DFT results

Compound & Space group & Case & Method & Remark & Result \\
\hline
Cs2K2ZnSb2 & R-3m & Ge substituting for Sb, 1 in 8 & DFT (PBEsol) & - & computed widest gap near the Fermi level 0.524 eV; computed gap between filled and empty levels 0.000 eV \\
RuB$_2$ & Pmmn, orthorhombic & (100)-oriented surface, 5.7 Å thick & HSE06 hybrid DFT & - & work function 5.2 eV \\
Cs$_2$PbCrCl$_6$ & I4/m, tetragonal & Ag$_\text{Pb}$, 1 in every 4 substituted & DFT (PBEsol) & - & lattice constant a 7.385 Å; lattice constant c 10.38 Å; mean distance from the doped site to its 6 nearest neighbours 2.763 Å; change in volume per atom -2.897 % \\
Cr2Ga2Se3S3 & Cm & - & r2SCAN meta-GGA & doubtful: it includes the strain energy of another functional's geometry & formation energy -0.8 eV/atom \\
Hg3S2Te & Cc & (010) surface, 19.4 Å film & HSE06 hybrid DFT & - & computed smallest direct gap 0.745 eV \\
Hf$_3$RhCu$_2$Al$_3$ & P31m, trigonal & neutral Al$_\text{Cu}$, supercell of 54 atoms & HSE06 hybrid DFT & - & density of states within about 0.4 eV of the Fermi level 0.436 states/eV per atom \\
anti-Ruddlesden–Popper Ca$_4$Bi$_2$O & - & Ge$_\text{Bi}$, 1 in every 10 substituted & HSE06 hybrid DFT & doubtful: it includes the strain energy of another functional's geometry & substitution energy 1.9 eV \\
CuIn$_2$AsSe$_2$ & I-4m2, tetragonal & Br$_\text{Se}$, 1 in every 10 substituted & r²SCAN+SOC & - & substitution energy 0.7 eV \\
ordered PbS$_{0.25}$Se$_{0.5}$Te$_{0.25}$ & R3m, rhombohedral & (11-20)-oriented surface, 8.7 Å thick & DFT (PBEsol) & - & ionization energy 4.7 eV \\
D019 MoCo$_3$ & P6$_3$/mmc, hexagonal & Al$_\text{Mo}$, 16.7% Al-doped & DFT-LDA & - & density of states within about 0.4 eV of the Fermi level 1.082 states/eV per atom; net spin moment of the cell 0.012 μB; largest spin moment on one atom 0.002 μB \\
ordered Sn$_{0.25}$Si$_{0.75}$ & Pm, monoclinic & Sb$_\text{Sn}$ (site 3 of 3), 1 in every 6 substituted & HSE06 hybrid DFT & - & density of states within about 0.4 eV of the Fermi level 0.180 states/eV per atom \\
Hf$_5$Fe$_4$Ga & P4/mmm, tetragonal & (110)-oriented surface, 8.8 Å thick & DFT (PBEsol) & - & work function 4.4 eV \\
TaNb7N12 & Pm & - & r²SCAN+SOC & - & computed band gap 0.0 eV \\
Co6BSn2 & Fm-3m & - & DFT (PBEsol) & - & bulk modulus 201 GPa \\
NaLiTe & P4/nmm, tetragonal & (100)-oriented surface, 13.4 Å thick & HSE06 hybrid DFT & - & ionization energy 5.1 eV \\
LiCu$_2$TaSe$_4$ & P-42m, tetragonal & - & WC & - & mean electron effective mass 0.96 m_e \\
Mg2YPd4Al & R-3m & - & PET-OMAD-S (machine-learned potential) & - & volume 17 Å³/atom \\
anti-CdI2-type Ti$_2$O & - & W$_\text{Ti}$, 1 in every 18 substituted & PBEsol+DMFT & - & largest lasting moment of a d shell in the paramagnet 0.100 μB; largest instantaneous moment of a d shell 1.577 μB \\
SrMg$_2$Ag$_2$Sn$_2$ & R-3m, rhombohedral & neutral Sr$_\text{Mg}$, supercell of 28 atoms & DFT (PBEsol) & - & density of states within about 0.4 eV of the Fermi level 0.281 states/eV per atom \\
RuI$_3$ & P-31m, trigonal & - & PBEsol+DMFT & - & largest lasting moment of a d shell in the paramagnet 0.625 μB; largest instantaneous moment of a d shell 1.477 μB \\
BaCa$_2$As$_2$O$_8$ & R-3, rhombohedral & neutral V$_\text{As}$, 26 atoms per supercell, pure elements as reference & r2SCAN meta-GGA & doubtful: the cell, or its vacuum, may be too small for this result & formation energy 9.3 eV \\
YAl$_3$N$_4$ & Pm-3m, cubic & - & DFT-LDA & doubtful: it includes the strain energy of another functional's geometry & energy of mixing from YN and AlN in the Fm-3m structure 472.0 meV/atom \\
KTaO$_3$ & C2/c, monoclinic & (010)-oriented surface, 10.6 Å thick & vdW-DF & doubtful: it includes the strain energy of another functional's geometry & surface energy 0.6 J/m2 \\
L12 MnNi3 & Pm-3m & (311) surface, 6.3 Å film & HSE06 hybrid DFT & - & work function 4.1 eV \\